Simulation summary

Boltzmann equation in PET-MAD, on a structure that the potential relaxed and DFT didn't gives monoclinic SnCu2O3 [Cm, No. 8] (temperature: 300) a direction-averaged lattice thermal conductivity at 300 K from the phonon BTE with a machine-learning interatomic potential of 2.67 W/(m·K), a largest eigenvalue of the κ_l tensor at 300 K (MLIP + BTE) of 4.20 W/(m·K), a lowest directional lattice thermal conductivity at 300 K from the Boltzmann transport equation with a machine-learning interatomic potential of 1.54 W/(m·K), a κ_ph anisotropy ratio (max/min, 300 K, MLFF + BTE) of 2.73, a Tr(κ_L)/3 of the isotope-pure crystal at 300 K from the phonon Boltzmann equation with an ML interatomic potential of 2.68 W/(m·K) and a mean relative phonon linewidth at 300 K (BTE, machine-learning potential) of 3.13 %.
a learned potential, on a structure that the potential relaxed and DFT didn't predicts that rhombohedral Pd3TeO6 [R-3m, No. 166] has a MLIP-relaxed volume (no DFT relaxation) of 13.53 Å³ per atom, a MLIP formation energy (MLIP-relaxed structure, no DFT relaxation) of -0.674 eV atom⁻¹ and a MLIP energy above competing phases (MLIP-relaxed structure, no DFT relaxation) of 78 meV per atom.